Calculated properties

r2SCAN run on Ti₃NbC₄ [I4/mmm, no. 139] finished: resistivity at 300 K = 16 μΩ cm
r2SCAN run on Zr₅Pt₂Pb [Cmcm, no. 63] finished: density = 10.32 g/cm³, cohesive energy = 5.99 eV/atom, states at Fermi level = 0.752 per eV per atom
r²SCAN+rVV10 run on Bi2Sb [P-3m1], (01-11) surface finished: surface energy = 0.4 J/m²
G₀W₀@r²SCAN (with r²SCAN's spin-orbit coupling added) run on Li₂Cd₃GeTe₃SeS₂ [P1, no. 1] finished: calculated least direct gap by G0W0 with spin-orbit coupling = 2.11 eV, calculated excess of the least direct gap over the band gap by G0W0 with spin-orbit coupling = 0.00 eV
r²SCAN+rVV10 run on RbTlCdTe₃ [Cc, no. 9] finished: shear modulus = 6 GPa, Young's modulus = 17 GPa
r2SCAN run on scheelite-type barium molybdate finished: density = 4.91 g/cm³, energy above competing phases = -116 meV/atom, cohesive energy = 5.93 eV/atom [experimental value: density = 4.975 g/cm³ (scheelite)]
HSE06 run on InTaO₃F₂ [Pmma, no. 51] finished: volume = 14 Å³ per atom
r2SCAN run on GaS (gallium(II) sulfide) [Pnnm, no. 58] finished: density = 3.71 g/cm³, energy above competing phases = 66 meV/atom, cohesive energy = 3.59 eV/atom [experimental value: GaS (hexagonal (lamellar), P63/mmc): density = 3.86 g/cm³]
r2SCAN run on Zn₇CrSn₄N₁₂ [Pmn2₁, no. 31], (010) surface, treated as non-magnetic finished: surface energy = 0.9 J/m²
r²SCAN+U run on KMn₂FeO₆ [C2/m, no. 12], (001) surface finished: surface energy = 0.4 J/m²
HSE06 run on Ra2ZrSi2O8 [P-3] finished: calculated band gap = 5.5 eV
r2SCAN run on Hf₅Ge₃C [P6₃/mcm, no. 193] finished: volume = 17 Å³ per atom